{"compound": "electron-impact ion-pair formation from gas-phase IrI(CO) producing IrI⁻ and CO⁺", "method": "ωB97M-V//ωB97X-D3(BJ)", "remark": "not checked against measurements; a ground state's spin is unsure", "thermochemical threshold Eth(0 K) [eV]": 14.59}
{"compound": "gas-phase dissociative ionization e⁻ + Ti(NHMe)(OMe)3 → Ti(OMe)3⁺ + NHMe + 2 e⁻", "method": "r²SCAN-D4//ωB97X-D3(BJ)", "remark": "not checked against measurements", "thermochemical threshold Eth(0 K) [eV]": 9.62}
{"compound": "gas-phase dissociative electron attachment e⁻ + MgCl(OEt) → Mg(OEt) + Cl⁻", "method": "B2GP-PLYP-D3(BJ)//ωB97X-D3(BJ)", "remark": "not checked against measurements", "thermochemical threshold Eth(0 K) [eV]": 1.21}
{"compound": "gas-phase ion-pair formation e⁻ + CF3CH=CHF → CF3⁻ + CHF=CH⁺ (rearranged) + e⁻", "system": "parent molecule: (E)-1,3,3,3-tetrafluoropropene", "method": "r²SCAN-D4//ωB97X-D3(BJ)", "remark": "not checked against measurements", "thermochemical threshold Eth(0 K) [eV]": 11.65}
{"compound": "gas-phase dissociative electron attachment e⁻ + Y(EtCp) → Y + EtCp⁻", "method": "ωB97M-V//ωB97X-D3(BJ)", "remark": "not checked against measurements; a ground state's spin is unsure; an atom's spin-orbit lowering may be too small", "thermochemical threshold Eth(0 K) [eV]": 2.33}
{"compound": "e + MnBr(CO)3 → Br + Mn(CO)3+ + 2e (dissociative ionization, gas phase)", "method": "r²SCAN-D4//ωB97X-D3(BJ)", "remark": "not checked against measurements", "thermochemical threshold Eth(0 K) [eV]": 11.10}
{"compound": "the gas-phase ion-pair formation e⁻ + Al(vinyl)2 → Al(vinyl)⁺ + C2H3⁻ + e⁻", "method": "PBE0-D3(BJ)//ωB97X-D3(BJ)", "remark": "not checked against measurements", "thermochemical threshold Eth(0 K) [eV]": 9.48}
{"compound": "the gas-phase dissociative electron attachment e⁻ + AlCpMe2 → AlCpMe + CH3⁻", "method": "CCSD(T)//ωB97X-D3(BJ)", "remark": "not checked against measurements", "thermochemical threshold Eth(0 K) [eV]": 3.24}
{"compound": "gas-phase ion-pair formation e⁻ + Fe(CO)3(NCMe) → Fe(CO)3⁻ + MeCN⁺ + e⁻", "system": "NCMe: acetonitrile", "method": "ωB97M-V//ωB97X-D3(BJ)", "remark": "not checked against measurements; a ground state's spin is unsure", "thermochemical threshold Eth(0 K) [eV]": 11.67}
{"compound": "gas-phase dissociative electron attachment e⁻ + MoCl5(NHMe) → MoCl4(NHMe)⁻ + Cl", "method": "PBE0-D3(BJ)//ωB97X-D3(BJ)", "remark": "not checked against measurements", "thermochemical threshold Eth(0 K) [eV]": -2.29}
{"compound": "the gas-phase dissociative ionization e⁻ + AlF3(NCMe) → AlF3⁺ + MeCN + 2 e⁻", "system": "NCMe: acetonitrile", "method": "PBE0-D3(BJ)//ωB97X-D3(BJ)", "remark": "not checked against measurements", "thermochemical threshold Eth(0 K) [eV]": 15.34}
{"compound": "F⁻ production by DEA to gas-phase POF with PO as the neutral fragment", "method": "PBE0-D3(BJ)//ωB97X-D3(BJ)", "remark": "not checked against measurements", "thermochemical threshold Eth(0 K) [eV]": 2.26}
{"compound": "e + NbH4 → H + NbH3+ + 2e (dissociative ionization, gas phase)", "method": "CCSD(T)//ωB97X-D3(BJ)", "remark": "not checked against measurements", "thermochemical threshold Eth(0 K) [eV]": 10.78}
{"compound": "the gas-phase dissociative electron attachment e⁻ + C2H5Br → CH3CHBr⁻ + H", "system": "parent molecule: bromoethane", "method": "r²SCAN-D4//ωB97X-D3(BJ)", "remark": "not checked against measurements", "thermochemical threshold Eth(0 K) [eV]": 3.39}
{"compound": "gas-phase ion-pair formation e⁻ + MeC≡CMe → CH3CC⁻ + CH3⁺ + e⁻", "system": "parent molecule: 2-butyne", "method": "PBE0-D3(BJ)//ωB97X-D3(BJ)", "remark": "not checked against measurements", "thermochemical threshold Eth(0 K) [eV]": 12.76}
{"compound": "the gas-phase dissociative ionization e⁻ + ZrCl3I → ZrCl2I + Cl⁺ + 2 e⁻", "method": "r²SCAN-D4//ωB97X-D3(BJ)", "remark": "not checked against measurements", "thermochemical threshold Eth(0 K) [eV]": 17.96}